InGaZnO4 with an amorphous structure, In atom (bonded to 6 O at 2.04 to 2.44 Å), sample 7, generated by quenching, no defect introduced | r2SCAN with semicore states (remark: such values missed their lab check, which had only other elements; a learned potential made the glass) | ¹¹⁵In NQCC (C_Q): 221 MHz